PET-OMat-S (machine-learned potential) gives a neutral V<sub>Pb</sub> center in SnPb<sub>2</sub>MgSe<sub>4</sub> (space group #2) (32-atom supercell, referenced to the pure elements) a formation enthalpy of 1.1 eV. DFT (r2SCAN) predicts that a neutral V<sub>Mg</sub> center in Mg<sub>6</sub>SiO<sub>8</sub> (space group #225) (60-atom supercell, referenced to the pure elements) has a formation enthalpy of 9.3 eV. MACE-MPA-0 (machine-learned potential) predicts that a neutral Ru vacancy (site 1 of 2) in Ru3CoRh2Al6 (space group Cmmm) (36-atom cell, from the pure elements) has a formation enthalpy of 1.6 eV. optB88-vdW predicts that a neutral In-on-Ga antisite (site 5 of 5) in In3Ga5P8 (space group Cm) (48-atom cell, from the pure elements) (remark: doubtful: it includes the strain energy of another functional's geometry) has a formation enthalpy of 0.6 eV. PET-OMat-S (machine-learned potential) predicts that a neutral V<sub>Mg</sub> center (site 1 of 2) in ordered Mg<sub>0.4</sub>Cd<sub>0.6</sub>S (space group #160) (30-atom supercell, referenced to the pure elements) has a formation enthalpy of 5.6 eV. DFT (LDA) predicts that a neutral Cs interstitial in CsKIn2Pb2 (space group P4mm) (24-atom cell, from the pure elements) (remark: doubtful: it includes the strain energy of another functional's geometry) has a formation enthalpy of 0.1 eV. SevenNet-0 (machine-learned potential) predicts that a neutral V<sub>Ni</sub> center in AlCuNiNb (space group #216) (32-atom supercell, referenced to the pure elements) has a formation enthalpy of 1.4 eV. r2SCAN+SOC predicts that a neutral V<sub>Ta</sub> center (next to 8 Rh and 4 Ta) in Rh<sub>2</sub>IrTa<sub>3</sub> (space group #123) (24-atom supercell, referenced to the pure elements) (remark: doubtful: it includes the strain energy of another functional's geometry) has a formation enthalpy of 2.1 eV.